compound; system; method; remark; nuclear quadrupole coupling constant C_Q of ¹⁷O [MHz]
In-Ga-Zn oxide (amorphous, 1:3:2 metal atomic ratio); "O atom (bonded to 2 In, 1 Ga and 1 Zn; 3.94 Å from the defect) at interstitial H (charge +1; as a hydroxyl; nearest metals Zn at 2.4 Å, In at 2.5 Å, In at 2.8 Å, Ga at 2.9 Å and Zn at 2.9 Å)"; HSE06 on r2SCAN geometries; "such values missed their lab check; a learned potential made the glass"; -3.44